When MnCu3Ge2 (P-3m1) is calculated with r2SCAN+rVV10, the calculated density is 8.10 g/cm3, the cohesion energy is 3.98 eV/atom and the density of states at the Fermi energy is 0.279 per eV per atom.
We ran r²SCAN on AgTe (Pmmn) and found that its calculated density is 7.27 g/cm3, its formation energy with respect to competing phases is 29 meV per atom, its cohesion energy is 2.61 eV/atom and its density of states at the Fermi energy is 0.37 per eV per atom. In experiments on AgTe (empressite, Pnma), the density is 7.51 g/cm³ (298 K).
When KPdI3 (P2/m) is calculated with r2SCAN+rVV10, the calculated density is 4.27 g/cm3, the formation energy with respect to competing phases is 76 meV per atom and the cohesion energy is 2.71 eV/atom.
We ran r²SCAN on Cs2Cu3SnF12 (R-3m) and found that its calculated density is 4.48 g/cm3, its formation energy with respect to competing phases is -1 meV per atom and its cohesion energy is 3.92 eV/atom.
When BaMnCl6 (R-3) is calculated with GGA-PBE, the calculated density is 2.98 g/cm3 and the cohesion energy is 3.29 eV/atom.
When Cu2Ga4Te7 (C2) is calculated with r²SCAN, the calculated density is 5.71 g/cm3, the formation energy with respect to competing phases is -3 meV per atom and the cohesion energy is 3.07 eV/atom. Experimentally, Cu2Ga4Te7 (sphalerite, F-43m) has a density of 5.93 g/cm³ (X-ray).
We ran r²SCAN on K2PdAs2 (Cmcm) and found that its calculated density is 3.94 g/cm3 and its cohesion energy is 2.94 eV/atom.
We ran r²SCAN on Na2CoO3 (C2/m) and found that its calculated density is 4.24 g/cm3, its formation energy with respect to competing phases is 7 meV per atom and its cohesion energy is 4.03 eV/atom.
We ran r2SCAN+U+rVV10 on Na3Cu2V3F22 (P-1) and found that its calculated density is 3.40 g/cm3 and its formation energy with respect to competing phases is 26 meV per atom.
We ran r²SCAN on Cs2CrO4 (P-3m1) and found that its calculated density is 4.08 g/cm3, its formation energy with respect to competing phases is 35 meV per atom and its cohesion energy is 4.45 eV/atom. Experimentally, Cs2CrO4 (phase not stated) has a density of 4.237 g/cm³ (orthorhombic).
When Hg(NO3)2 (P21/c) is calculated with r2SCAN+rVV10, the calculated density is 4.91 g/cm3 and the cohesion energy is 3.40 eV/atom. Measurements on Hg(NO3)2 (phase not stated) find a density of 4.3 g/cm³ (298 K).
When Lu2B3 (Cmcm) is calculated with r²SCAN, the calculated density is 9.87 g/cm3, the formation energy with respect to competing phases is 61 meV per atom, the cohesion energy is 6.08 eV/atom and the density of states at the Fermi energy is 0.27 per eV per atom.